Ba2SmUO6 (I4/m) by r2SCAN+U -> electron band mass 2.60 mₑ